Computed values

CsRbTlInO4 in P2/m; r2SCAN50 (remark: doubtful: it includes the strain energy of another functional's geometry); energy of mixing from Rb2TlInO4 and Cs2TlInO4 in the P2/m structure: 1.164 meV/atom